Calculated properties

[r2SCAN+U and HSE06] BaLuCuFeO5 (No. 99): highest polar longitudinal frequency = 683 cm-1
[HSE06 with spin–orbit coupling] Mg(H2PO4)2·2H2O (No. 14), conduction-band electrons: highest power factor over relaxation time (300 K) = 3.0 ×10¹⁰ W/(m K² s), highest power factor over relaxation time (600 K) = 8.2 ×10¹⁰ W/(m K² s), highest power factor over relaxation time (900 K) = 15 ×10¹⁰ W/(m K² s)
[DFT-r2SCAN] BaAu2GeS4 (No. 20), for T = 300 K: lattice thermal conductivity (a) = 1.8 W/(m K), lattice thermal conductivity (b) = 0.66 W/(m K), lattice thermal conductivity (c) = 0.57 W/(m K)
[DFT-r2SCAN] La6WO12 (No. 148): nearest neighbours (W–O) = 1.95 Å, nearest neighbours (La–O) = 2.33 Å